Calculated properties

With HSE, we obtain for Ir_Hf in monoclinic HfO2 [P2_1/c] (total magnetic moment 1 μB for q = -4 and 0 μB for q = -5, metastable configuration at q = -5) (remark: one charge is never the lowest (negative U); an unsure charge correction; such energies were too low in their lab check) a vertical photoionization energy (electron release from charge -5) of 1.79 eV.

Calculations on Sb on Si's site next to a vacancy of Si in diamond cubic Si [Fd-3m] (net spin 1 μB at charge 0 and 0 μB at charge -1, in a metastable form at charge 0) with HSE (remark: the spin is unsure; may be a broken-symmetry spin state; it has rearranged away from the named sites; a lower electronic state was found; such energies were too low in their lab check) yield a vertical photoionization energy (electron release from charge -1) of 0.62 eV and a vertical emission energy if radiative (hole capture at charge -1) of 0.52 eV.

Calculations on As_N in beta-Si3N4 (N site with 3 Si ligands, mean bond length 1.74 Å, net spin moment 0 μB when the charge is -2 and 1 μB when it is -3) with HSE (remark: it has rearranged away from the named sites; one charge is never the lowest (negative U); such energies were too low in their lab check) yield a vertical photoionization energy (electron release from charge -3) of 1.64 eV and a vertical emission energy if radiative (hole capture at charge -3) of 4.13 eV.

Calculations on As on Si's site next to interstitial H in alpha-quartz SiO2 [P3221] (net spin 1 μB at charge -1 and 0 μB at charge -2, in a metastable form at charge -1) with r²SCAN (remark: one charge is never the lowest (negative U); the pair isn't bound at some charges; such energies were too low in their lab check) yield a vertical photoionization energy (electron release from charge -2) of 2.92 eV and a vertical emission energy if radiative (hole capture at charge -2) of 3.69 eV.

With r²SCAN, we obtain for Ga_Al in α-Al2O3 (overall spin moment 0 μB when the defect charge is 0, 1 μB when it is -1) (remark: one charge is never the lowest (negative U); such energies were too low in their lab check) a vertical photoionization energy (electron release from charge -1) of 2.13 eV and a vertical emission energy if radiative (hole capture at charge -1) of 5.02 eV.